Q: What does PBE give for Cs2CrTe2 (space group Ibam)?
A: The net magnetic moment is 0.80 μB per atom.

Task: estimate the PBE result for cryolite-type Na3CrF6.
Answer: net magnetic moment 0.30 μB per atom